Si0.5Ge0.5(100), with OH on each dimer's Si and H on its Ge, on alternate sides of the row, after replacing 0.8 OH per nm² by Cl (A = 1.23 nm² per surface cell) was studied in r2SCAN+rVV10 (remark: from a provisional projection; one random arrangement of the alloy), where its mean ICOHP per Cl-Ge bond, added Cl with 1 Ge neighbors equals -5.37 eV and its ICOBI bond index of the Cl–Ge bonds, averaged over added Cl with Ge coordination number 1 equals 0.77. originally adsorbate-free Ge(100) with buckled dimer rows in p(2×2) order, with 4.7 Cl nm⁻² added by adsorption (A = 1.28 nm² per surface cell) was studied in r2SCAN+rVV10 (remark: from a provisional projection), where its mean ICOHP per Cl-Ge bond, added Cl with 1 Ge neighbors equals -6.46 eV and its ICOBI bond index of the Cl–Ge bonds, averaged over added Cl with Ge coordination number 1 equals 0.90.